crystal	system	method	remark	stable charge with the Fermi level at the VBM of amorphous InGaZnO4 [e]	stable charge with the Fermi level at the CBM of amorphous InGaZnO4 [e]
V_O–N complex near the a-SiO₂/a-InGaZnO₄ interface, model 2	6.6 Å deep in a-InGaZnO₄, measured from interface 1	HISS	one site in one model; shallow levels aren't counted; includes a wider rearrangement of the stack	4	-1
missing O atom with N added, near the boundary of amorphous Al₂O₃ on amorphous InGaZnO₄	0.6 Å deep in a-Al₂O₃, measured from interface 1	DFT (r2SCAN)	one site in one model; shallow levels aren't counted; includes a wider rearrangement of the stack	3	-1